crystal & system & theory & remark & generalised configuration coordinate offset ΔQ between the +1 and 0 charge states [amu^½ Å] & largest atomic displacement between the +1 and 0 charge states [Å] \\
\hline
baddeleyite-type HfO$_{2}$ & Mg at the Hf position (MgHf), total magnetization (μB): 1 for q = +1, 0 for q = 0 & DFT (r2SCAN) & the same atoms are lower as another defect & 2.73 & 0.17 \\